{"compound": "Al3LaSrO7", "space_group": "Cmm2", "system": "holes in the valence band", "method": "HSE06+SOC", "remark": "The holes are so heavy that they may hop rather than move in bands, which the calculation assumes", "peak relaxation-time-normalized power factor at room temperature [×10¹⁰ W/(m K² s)]": 8.8, "peak relaxation-time-normalized power factor at 600 K [×10¹⁰ W/(m K² s)]": 11, "peak relaxation-time-normalized power factor at 900 K [×10¹⁰ W/(m K² s)]": 11}
{"compound": "Al2Ru", "space_group": "I4/mmm", "system": "holes in the valence band", "method": "HSE06+SOC", "peak relaxation-time-normalized power factor at room temperature [×10¹⁰ W/(m K² s)]": 14, "peak relaxation-time-normalized power factor at 600 K [×10¹⁰ W/(m K² s)]": 51, "peak relaxation-time-normalized power factor at 900 K [×10¹⁰ W/(m K² s)]": 97}
{"compound": "NdCsO2", "space_group": "P63/mmc", "system": "holes in the valence band", "method": "r2SCAN+SOC", "peak relaxation-time-normalized power factor at room temperature [×10¹⁰ W/(m K² s)]": 24, "peak relaxation-time-normalized power factor at 600 K [×10¹⁰ W/(m K² s)]": 31, "peak relaxation-time-normalized power factor at 900 K [×10¹⁰ W/(m K² s)]": 32}
{"compound": "SnMgBi2O6", "space_group": "R3", "system": "conduction electrons", "method": "r2SCAN+SOC", "peak relaxation-time-normalized power factor at room temperature [×10¹⁰ W/(m K² s)]": 10, "peak relaxation-time-normalized power factor at 600 K [×10¹⁰ W/(m K² s)]": 24, "peak relaxation-time-normalized power factor at 900 K [×10¹⁰ W/(m K² s)]": 32}